Relaxed structures from a DFT study of Fe on Al's site at the Sb core of the 30° Shockley partial in AlSb (F-43m)

They can include metastable forms and reference structures, such as a clean host or a free molecule. Learned potentials proposed many of the starting structures, and made any amorphous part.

The defect in the dipole's cell (Al287FeSb288, charge -2, net moment 3 μB), relaxed in r2SCAN:
576
Lattice="23.3494 -21.4254 1.0394 22.1577 21.4254 -0.9375 0 0 17.4789" pbc="T T T"
Sb 13.611 10.247 -0.405
Al 16.151 11.129 -0.267
Al 31.295 11.152 -0.325
Sb 18.721 6.673 -0.22
Sb 26.307 6.67 -0.179
Al 21.247 7.556 -0.18
Al 28.822 7.559 -0.237
Sb 21.227 10.234 -0.192
Sb 28.791 10.23 -0.239
Al 23.751 11.122 -0.184
Sb 16.183 13.813 -0.236
Al 18.723 14.698 -0.156
Al 26.276 14.693 -0.174
Al 26.377 3.997 -0.12
Sb 23.757 13.798 -0.143
Sb 18.792 17.375 -0.061
Sb 26.308 17.366 -0.087
Al 16.492 0.418 0.048
Al 23.99 0.432 0.036
Al 21.333 18.283 -0.033
Sb 14.045 -0.49 0.062
Al 14.144 -3.122 0.319
Al 29.267 -3.116 0.251
Sb 31.912 -7.559 0.419
Sb 34.464 -3.907 0.415
Al 11.685 -6.825 0.505
Al 34.444 -6.612 0.521
Sb 11.709 -4.205 0.522
Sb 9.14 -7.623 0.649
Al 6.658 -3.142 0.785
Al 37.026 -3.064 0.91
Sb 6.696 -0.459 0.978
Al 4.257 0.479 1.058
Sb 44.898 -0.461 1.171
Al 42.401 0.447 1.235
Sb 4.615 3.139 1.322
Sb 37.193 -0.403 1.368
Al 7.196 3.996 1.386
Sb 7.244 6.683 1.494
Al 37.578 4.083 1.617
Sb 37.62 6.744 1.657
Al 9.8 7.54 1.685
Sb 12.428 3.039 1.793
Sb 35.071 3.261 1.81
Al 32.585 7.625 1.806
Sb 32.568 10.283 1.834
Al 12.344 11.17 1.754
Al 14.946 3.977 1.922
Sb 14.903 6.666 1.854
Sb 30.093 6.681 1.939
Al 17.435 7.557 1.95
Sb 17.426 10.24 1.931
Sb 10.401 -0.658 2.012
Al 30.155 4.005 2.004
Sb 22.521 6.669 2.013
Al 25.041 7.556 2.006
Sb 25.012 10.229 1.997
Al 19.958 11.125 1.99
Al 27.53 11.118 1.955
Sb 19.978 13.804 2.032
Sb 27.525 13.787 1.993
Sb 32.74 -0.45 2.118
Sb 20.063 3.109 2.054
Sb 27.65 3.108 2.067
Al 22.583 3.993 2.075
Al 22.506 14.698 2.052
Sb 22.562 17.374 2.146
Al 25.088 18.283 2.122
Sb 25.3 -0.459 2.215
Al 12.811 0.394 2.22
Al 20.224 0.439 2.241
Al 27.808 0.436 2.178
Sb 17.725 -0.452 2.279
Sb 20.401 -18.298 2.397
Al 22.924 -17.392 2.359
Sb 22.995 -14.716 2.441
Al 22.989 -6.687 2.447
Sb 22.926 -4.015 2.372
Al 17.867 -3.121 2.405
Al 25.446 -3.129 2.378
Al 17.974 -13.802 2.506
Al 25.526 -13.827 2.451
Sb 17.977 -11.134 2.532
Sb 25.549 -11.148 2.481
Al 28.083 -10.263 2.528
Al 20.494 -10.246 2.484
Sb 20.47 -7.575 2.464
Sb 28.073 -7.584 2.498
Sb 15.375 -4.043 2.503
Sb 30.564 -4.009 2.478
Al 33.09 -3.074 2.53
Al 15.423 -6.705 2.556
Al 30.605 -6.687 2.578
Al 10.403 -3.237 2.639
Al 35.054 0.722 2.618
Sb 33.166 -11.182 2.685
Al 12.936 -10.278 2.677
Sb 12.92 -7.621 2.71
Sb 35.716 -7.555 2.738
Al 7.879 -6.746 2.849
Sb 7.895 -4.089 2.92
Al 38.265 -6.701 2.978
Sb 38.325 -4.021 3.07
Al 8.189 0.433 3.051
Al 40.888 -3.143 3.172
Sb 3.072 -0.46 3.249
Al 0.585 0.456 3.308
Sb 41.15 -0.473 3.401
Al 38.654 0.401 3.505
Sb 8.498 3.077 3.569
Sb 38.802 3.103 3.752
Al 11.086 3.891 3.911
Sb 11.074 6.605 3.904
Al 36.367 7.615 3.863
Al 33.867 4.182 4.006
Sb 33.828 6.82 3.998
Al 13.607 7.542 4.015
Sb 13.61 10.243 3.965
Al 31.31 11.144 4.041
Al 28.83 7.57 4.129
Sb 28.797 10.241 4.129
Al 16.148 11.132 4.104
Sb 16.173 13.818 4.138
Sb 16.245 3.101 4.159
Sb 31.424 3.109 4.175
Al 18.776 3.989 4.223
Al 26.379 3.998 4.245
Sb 18.717 6.669 4.152
Sb 26.316 6.672 4.187
Al 21.246 7.555 4.191
Sb 21.228 10.233 4.177
Al 23.753 11.125 4.185
Sb 23.767 13.803 4.225
Al 18.713 14.698 4.219
Al 26.291 14.699 4.194
Al 31.518 0.413 4.328
Sb 23.869 3.107 4.268
Sb 18.772 17.375 4.321
Sb 26.343 17.378 4.279
Al 21.31 18.28 4.344
Sb 21.538 -0.455 4.412
Sb 29.019 -0.459 4.408
Al 16.398 0.432 4.434
Al 24.037 0.437 4.393
Sb 24.166 -18.29 4.54
Sb 13.874 -0.478 4.548
Al 19.146 -17.399 4.598
Al 26.708 -17.39 4.551
Sb 26.784 -14.711 4.641
Al 21.734 -13.823 4.634
Sb 24.259 -7.581 4.641
Sb 19.151 -4.02 4.583
Sb 26.73 -4.023 4.586
Al 21.657 -3.126 4.55
Al 29.253 -3.121 4.627
Sb 19.215 -14.72 4.673
Al 29.329 -13.831 4.706
Sb 21.752 -11.146 4.665
Sb 29.361 -11.144 4.727
Al 16.723 -10.256 4.733
Al 24.277 -10.257 4.662
Sb 16.701 -7.592 4.722
Al 19.209 -6.69 4.653
Al 26.787 -6.698 4.668
Al 14.101 -3.141 4.676
Sb 14.214 -11.157 4.829
Al 31.903 -10.254 4.843
Sb 31.916 -7.556 4.787
Sb 34.482 -3.905 4.779
Al 11.634 -6.691 4.884
Al 34.451 -6.612 4.887
Sb 11.592 -4.006 4.9
Sb 9.134 -7.617 5.018
Al 6.714 -3.152 5.146
Al 35.113 0.721 5.233
Al 37.066 -3.097 5.259
Sb 6.954 -0.469 5.275
Al 4.438 0.452 5.392
Sb 44.817 -0.462 5.57
Al 42.322 0.449 5.644
Sb 37.428 -0.471 5.716
Sb 4.639 3.128 5.683
Al 7.205 3.997 5.746
Sb 7.25 6.683 5.854
Al 37.605 4.084 5.956
Sb 37.629 6.744 6.026
Sb 35.114 3.237 6.134
Al 9.802 7.54 6.053
Al 12.344 11.171 6.124
Sb 12.394 3.04 6.202
Sb 14.894 6.655 6.232
Al 32.579 7.633 6.21
Sb 32.567 10.289 6.219
Al 14.941 3.965 6.317
Al 30.145 4.011 6.341
Sb 30.087 6.686 6.309
Al 17.432 7.55 6.322
Sb 17.424 10.233 6.298
Al 27.531 11.114 6.326
Sb 20.077 3.112 6.426
Sb 27.642 3.109 6.437
Al 22.595 3.995 6.444
Sb 22.526 6.67 6.381
Al 25.045 7.555 6.372
Sb 25.012 10.228 6.366
Al 19.958 11.121 6.359
Sb 19.982 13.799 6.397
Sb 27.52 13.783 6.368
Al 22.51 14.697 6.417
Sb 32.958 -0.389 6.471
Sb 22.57 17.374 6.505
Al 25.096 18.287 6.48
Sb 17.763 -0.458 6.585
Sb 25.273 -0.462 6.608
Al 20.258 0.441 6.571
Al 27.769 0.436 6.58
Al 22.91 -17.391 6.734
Sb 20.384 -18.296 6.772
Sb 22.988 -14.713 6.814
Al 25.518 -13.818 6.824
Sb 20.471 -7.577 6.842
Al 22.989 -6.69 6.822
Sb 15.382 -4.042 6.843
Sb 22.926 -4.018 6.75
Sb 30.588 -3.985 6.842
Al 17.879 -3.128 6.757
Al 25.444 -3.132 6.753
Al 12.67 0.415 6.784
Al 17.981 -13.804 6.875
Sb 17.982 -11.137 6.909
Sb 25.549 -11.139 6.851
Al 28.084 -10.254 6.9
Al 20.497 -10.248 6.857
Sb 28.082 -7.572 6.868
Al 15.431 -6.71 6.907
Al 30.617 -6.669 6.944
Al 33.12 -3.039 6.887
Al 12.938 -10.288 7.016
Sb 12.928 -7.632 7.013
Sb 33.167 -11.183 7.051
Sb 35.711 -7.554 7.11
Al 7.875 -6.76 7.227
Al 10.386 -3.276 7.201
Sb 7.871 -4.102 7.323
Al 38.258 -6.697 7.36
Sb 38.305 -4.014 7.468
Sb 3.12 -0.453 7.548
Al 40.866 -3.133 7.555
Al 0.626 0.457 7.627
Al 8.007 0.478 7.577
Sb 10.379 -0.662 7.819
Sb 41.053 -0.456 7.824
Al 38.549 0.477 7.965
Sb 8.468 3.112 7.959
Sb 38.784 3.151 8.137
Al 36.364 7.619 8.23
Al 11.072 3.913 8.326
Al 33.865 4.06 8.349
Sb 11.065 6.621 8.279
Sb 13.61 10.248 8.333
Sb 33.853 6.731 8.357
Al 13.604 7.548 8.392
Al 31.297 11.147 8.414
Sb 16.272 3.108 8.535
Sb 31.389 3.137 8.534
Sb 18.727 6.68 8.523
Al 28.823 7.559 8.503
Sb 21.229 10.237 8.548
Sb 28.792 10.23 8.501
Al 16.152 11.128 8.473
Sb 16.182 13.812 8.503
Al 31.604 0.474 8.615
Sb 23.869 3.106 8.643
Al 18.792 4.004 8.593
Al 26.381 3.998 8.619
Sb 26.309 6.671 8.56
Al 21.254 7.561 8.56
Al 23.754 11.124 8.555
Sb 23.759 13.8 8.596
Al 18.722 14.697 8.584
Al 26.279 14.693 8.566
Sb 29.097 -0.449 8.745
Sb 18.791 17.374 8.678
Sb 26.307 17.368 8.651
Al 21.331 18.282 8.707
Sb 21.494 -0.453 8.793
Al 16.572 0.447 8.78
Al 24 0.433 8.775
Sb 24.175 -18.29 8.901
Al 26.717 -17.391 8.912
Al 21.645 -3.124 8.921
Sb 14.116 -0.486 8.855
Al 19.146 -17.393 8.978
Sb 19.214 -14.716 9.049
Sb 26.787 -14.713 9.002
Al 21.734 -13.821 9.009
Sb 21.756 -11.144 9.038
Al 24.281 -10.254 9.035
Sb 24.266 -7.578 9.012
Al 19.197 -6.687 9.024
Al 26.794 -6.691 9.038
Sb 19.135 -4.015 8.957
Sb 26.741 -4.015 8.955
Al 14.151 -3.164 9.043
Al 29.268 -3.116 8.991
Al 29.333 -13.838 9.074
Sb 29.361 -11.15 9.095
Al 16.711 -10.254 9.101
Sb 16.685 -7.586 9.094
Sb 14.194 -11.139 9.201
Al 31.9 -10.252 9.209
Sb 31.91 -7.555 9.156
Al 11.693 -6.856 9.248
Sb 34.463 -3.906 9.154
Al 34.444 -6.611 9.259
Sb 11.715 -4.229 9.263
Sb 9.141 -7.626 9.389
Al 6.658 -3.145 9.526
Al 37.025 -3.063 9.649
Sb 6.715 -0.455 9.703
Al 4.264 0.482 9.797
Sb 44.893 -0.462 9.913
Al 42.397 0.448 9.975
Sb 37.192 -0.403 10.108
Sb 4.615 3.142 10.062
Al 7.193 4.002 10.148
Sb 7.243 6.689 10.233
Al 37.578 4.083 10.358
Sb 37.62 6.744 10.399
Al 9.795 7.556 10.43
Al 32.586 7.625 10.547
Al 12.345 11.174 10.494
Sb 12.435 3.063 10.563
Sb 35.07 3.261 10.55
Sb 14.908 6.677 10.6
Sb 32.57 10.284 10.575
Al 14.96 3.992 10.689
Al 30.155 4.006 10.744
Sb 30.093 6.682 10.679
Al 17.441 7.563 10.695
Al 25.044 7.558 10.746
Sb 17.429 10.244 10.671
Sb 25.015 10.232 10.736
Al 19.961 11.128 10.731
Al 27.533 11.12 10.695
Sb 27.528 13.791 10.733
Sb 10.471 -0.658 10.757
Sb 20.074 3.114 10.802
Sb 27.65 3.109 10.808
Al 22.591 3.997 10.816
Sb 22.525 6.672 10.754
Sb 19.979 13.807 10.771
Al 22.508 14.699 10.792
Sb 32.74 -0.45 10.859
Al 27.809 0.436 10.919
Sb 22.563 17.375 10.885
Al 25.09 18.283 10.865
Sb 25.3 -0.458 10.958
Sb 17.737 -0.447 11.026
Al 12.883 0.432 11.019
Al 20.234 0.443 10.975
Sb 20.4 -18.297 11.137
Al 22.922 -17.391 11.101
Sb 22.927 -4.014 11.115
Al 17.871 -3.119 11.139
Al 25.447 -3.129 11.119
Sb 22.994 -14.715 11.183
Al 17.974 -13.803 11.248
Al 25.525 -13.826 11.194
Sb 25.549 -11.147 11.222
Al 20.495 -10.246 11.225
Sb 20.471 -7.574 11.207
Sb 28.073 -7.583 11.239
Al 22.989 -6.687 11.188
Sb 15.376 -4.032 11.245
Sb 30.564 -4.009 11.218
Sb 17.978 -11.134 11.276
Al 28.083 -10.263 11.27
Al 15.424 -6.698 11.288
Al 30.606 -6.687 11.318
Al 33.09 -3.074 11.27
Sb 33.164 -11.171 11.418
Al 12.938 -10.28 11.418
Al 10.42 -3.269 11.389
Al 35.054 0.722 11.359
Sb 12.925 -7.623 11.457
Sb 35.716 -7.551 11.476
Al 7.883 -6.745 11.592
Al 38.266 -6.699 11.717
Sb 7.899 -4.085 11.659
Sb 38.325 -4.019 11.809
Al 8.194 0.455 11.777
Al 40.888 -3.143 11.911
Sb 3.079 -0.46 11.985
Al 0.589 0.457 12.044
Sb 41.148 -0.472 12.141
Al 38.652 0.402 12.245
Sb 8.524 3.09 12.307
Sb 38.801 3.103 12.492
Sb 11.073 6.632 12.633
Al 36.366 7.618 12.604
Al 11.118 3.927 12.711
Al 33.866 4.184 12.746
Sb 33.828 6.822 12.738
Sb 13.613 10.254 12.703
Al 13.609 7.556 12.763
Al 16.151 11.138 12.845
Al 31.312 11.152 12.781
Sb 16.251 3.108 12.911
Sb 31.424 3.11 12.916
Sb 18.722 6.675 12.894
Sb 26.317 6.673 12.928
Al 21.248 7.559 12.931
Al 28.831 7.573 12.869
Sb 21.231 10.237 12.917
Sb 28.8 10.244 12.869
Al 23.756 11.127 12.925
Sb 16.175 13.824 12.878
Al 26.293 14.701 12.935
Sb 23.87 3.109 13.012
Al 18.773 3.994 12.966
Al 26.38 3.999 12.986
Sb 23.77 13.805 12.964
Al 18.715 14.701 12.959
Sb 26.349 17.379 13.017
Sb 29.018 -0.459 13.15
Al 24.03 0.437 13.134
Al 31.517 0.414 13.068
Sb 18.774 17.378 13.06
Al 21.312 18.282 13.083
Sb 21.529 -0.452 13.156
Al 16.367 0.429 13.165
Sb 24.167 -18.29 13.279
Al 19.146 -17.398 13.339
Al 26.709 -17.391 13.296
Sb 19.143 -4.014 13.326
Sb 26.729 -4.023 13.327
Al 21.65 -3.123 13.289
Sb 19.215 -14.719 13.415
Sb 26.786 -14.712 13.381
Al 21.734 -13.822 13.376
Sb 21.751 -11.145 13.407
Al 24.277 -10.256 13.404
Sb 24.258 -7.58 13.382
Al 19.204 -6.683 13.392
Al 26.787 -6.697 13.41
Al 14.103 -3.063 13.402
Al 29.253 -3.121 13.368
Sb 13.859 -0.412 13.355
Al 29.332 -13.833 13.453
Sb 29.363 -11.146 13.468
Al 16.72 -10.246 13.471
Sb 16.695 -7.581 13.462
Sb 31.917 -7.556 13.527
Sb 34.483 -3.904 13.519
Sb 14.214 -11.154 13.572
Al 31.904 -10.253 13.585
Al 11.637 -6.666 13.623
Al 34.451 -6.611 13.627
Sb 11.607 -3.983 13.658
Sb 9.141 -7.608 13.76
Al 6.721 -3.149 13.893
Al 37.066 -3.097 13.999
Sb 6.973 -0.47 14.005
Al 35.113 0.721 13.974
Al 4.454 0.451 14.122
Sb 44.82 -0.461 14.306
Al 42.324 0.45 14.381
Sb 4.646 3.126 14.42
Sb 37.427 -0.471 14.457
Al 7.217 3.979 14.498
Sb 7.259 6.672 14.593
Al 37.605 4.085 14.696
Sb 37.629 6.746 14.766
Al 9.809 7.541 14.798
Sb 12.395 2.969 14.893
Sb 35.114 3.238 14.874
Al 32.579 7.637 14.949
Al 12.344 11.173 14.865
Al 14.875 3.97 15.038
Sb 14.903 6.666 14.969
Sb 30.087 6.687 15.048
Sb 17.429 10.242 15.038
Sb 32.567 10.293 14.959
Al 30.144 4.012 15.081
Sb 22.524 6.669 15.121
Al 17.43 7.56 15.062
Al 25.043 7.555 15.112
Sb 25.011 10.227 15.105
Al 19.961 11.126 15.099
Al 27.529 11.114 15.066
Sb 19.985 13.804 15.137
Sb 27.52 13.782 15.108
Sb 32.958 -0.39 15.211
Sb 20.071 3.111 15.168
Sb 27.641 3.11 15.178
Al 22.587 3.994 15.186
Al 22.513 14.7 15.157
Sb 22.574 17.376 15.244
Al 25.101 18.288 15.219
Sb 25.268 -0.461 15.348
Sb 17.737 -0.448 15.331
Al 20.231 0.439 15.314
Al 27.765 0.436 15.32
Sb 20.385 -18.296 15.511
Al 22.911 -17.391 15.474
Sb 22.92 -4.015 15.49
Al 17.856 -3.115 15.496
Al 25.439 -3.131 15.492
Fe 12.605 0.398 15.52
Sb 22.99 -14.714 15.553
Al 17.98 -13.799 15.614
Al 25.52 -13.819 15.564
Sb 17.979 -11.131 15.648
Sb 25.55 -11.14 15.591
Al 28.086 -10.255 15.641
Al 20.495 -10.243 15.597
Sb 20.466 -7.572 15.581
Sb 28.083 -7.573 15.608
Al 15.422 -6.681 15.643
Al 22.985 -6.688 15.561
Sb 15.359 -4.019 15.579
Sb 30.589 -3.987 15.582
Al 33.121 -3.04 15.627
Al 30.618 -6.671 15.686
Sb 33.168 -11.182 15.792
Al 12.936 -10.274 15.755
Sb 12.924 -7.618 15.754
Sb 35.712 -7.552 15.85
Al 7.872 -6.75 15.968
Al 10.379 -3.2 15.95
Al 38.259 -6.696 16.1
Sb 7.881 -4.099 16.065
Sb 38.306 -4.013 16.208
Al 40.867 -3.133 16.294
Sb 3.127 -0.453 16.278
Al 8.04 0.426 16.339
Sb 10.442 -0.592 16.436
Al 0.632 0.456 16.361
Sb 41.056 -0.456 16.563
Al 38.551 0.476 16.704
Sb 8.475 3.08 16.698
Sb 38.785 3.15 16.876
Al 11.093 3.886 16.988
Sb 11.067 6.605 17.018
Al 36.363 7.623 16.969
Al 33.865 4.062 17.088
Sb 33.853 6.732 17.095
Al 13.599 7.546 17.122
Sb 16.244 3.091 17.248
Sb 31.389 3.137 17.273
Al 18.759 3.992 17.327
Al 31.604 0.474 17.354
Sb 23.865 3.105 17.383
Sb 21.483 -0.452 17.533
Sb 29.096 -0.449 17.483
Sb 24.178 -18.291 17.639
Al 26.72 -17.395 17.649
Al 19.146 -17.392 17.717
Sb 26.791 -14.715 17.74
Al 21.734 -13.82 17.747
Sb 24.265 -7.577 17.75
Sb 19.123 -4.01 17.693
Sb 26.74 -4.015 17.693
Al 21.634 -3.122 17.66
Sb 19.214 -14.715 17.786
Al 29.339 -13.844 17.809
Sb 29.364 -11.154 17.834
Sb 21.756 -11.144 17.776
Al 24.28 -10.254 17.774
Al 16.707 -10.245 17.84
Sb 16.677 -7.576 17.829
Al 19.19 -6.681 17.764
Al 26.793 -6.691 17.777
Sb 14.191 -11.135 17.939
Al 31.903 -10.257 17.952
